Task: estimate the r2SCAN result for monoclinic MoSn15Ge8Si8 (space group C2).
Answer: formation energy 0.16 eV atom⁻¹

Task: estimate the r2SCAN result for a (001) slab of monoclinic Co5NiGeSi (space group P21/m) (slab: large).
Answer: E_ads(O) from r2SCAN 0.21 eV

Task: estimate the r2SCAN result for a (110) slab of cubic Ga4GeAs3 (space group P-43m) (remark: on the GaAs side of (110), with the saddle 0.05 eV below the gas).
Answer: r2SCAN H2O(g) dissociative chemisorption barrier 0.00 eV

Q: What does r2SCAN+rVV10 give for rhombohedral Ag2SnCl6 (space group R-3)?
A: The mean atomic volume is 23.9 A^3/atom.

Task: estimate the HSE06 result for NaZn3AlS5 (space group P212121).
Answer: theoretical lowest direct bandgap 3.84 eV

Q: What does r2SCAN give for a (211) slab of tetragonal Sc5Pd4Pt5ZnSn4 (space group I-4)?
A: The γ_surf is 1.34 J/m2.

Task: estimate the r2SCAN result for a (100) slab of orthorhombic Ca3V2O8 (space group Fddd).
Answer: γ_surf 1.13 J/m2

Task: estimate the r2SCAN result for tetragonal CuFeS2 (space group I-42d).
Answer: ρ 4.23 g/cm^3, energy above the convex hull of competing phases -39 meV atom⁻¹ and cohesive energy per atom 4.16 eV atom⁻¹
As measured, it has a density of 4.2 g/cm³ (chalcopyrite, approximate).